Calculated properties

Crystal & Space group & Case & Method & Remark & Formation energy [eV] \\
\hline
Hf-Ti-Al compound Hf2Ti2Al3 & Cmmm & neutral Al antisite on the Hf site, 28-atom cell, from the pure elements & r²SCAN+SOC & doubtful: it includes the strain energy of another functional's geometry & 0.8 \\